{"compound": "low-density amorphous InGaZnO₄ (5.24 g/cm³)", "system": "O atom (bonded to 1 In and 3 Zn; to 2 In and 1 Zn without the defect; 2.52 Å from the defect) at an O vacancy (charge +2; the missing O was bonded to 1 Ga and 2 Zn; nearest metals Zn at 2.1 Å, Zn at 3.1 Å, Zn at 3.3 Å, Zn at 3.4 Å and In at 3.4 Å)", "method": "DFT-r2SCAN", "remark": "such values missed their lab check; a learned potential made the glass; includes a lasting rearrangement of the glass; the sign means little, as η is near 1", "C_Q (e²qQ/h) of ¹⁷O [MHz]": -3.53, "quadrupolar asymmetry": 0.97}